{"formula": "BaCu", "sg": "P63/mmc", "xc": "r2SCAN", "cell volume per atom [Å³ per atom]": 35.9}